Within r2SCAN, O vacancy close to the Ge(001)/SiO2 interface (0.7 Å deep in the a-SiO2 layer measured from interface 2, bonded to 1 Ge and 1 Si) (remark: one site in one model; one charge is only metastable; the same calculation in HSE06 missed its lab check) is found to have a trap energy ET − EV for the +2/+1 transition, referenced to the Ge valence band of -0.50 eV, a trap energy ET − EV for the +2/0 transition, referenced to the Ge valence band of -1.15 eV and a trap energy ET − EV for the +1/0 transition, referenced to the Ge valence band of -1.80 eV.
nitrogen on the germanium site near the GeO2/germanium(001) interface (4.0 Å from interface 1 on the Ge side) was studied in HSE06 (remark: one site in one model; one charge is only metastable; this method missed its lab check), where its trap energy ET − EV for the +1/0 transition, referenced to the Ge valence band equals -0.38 eV.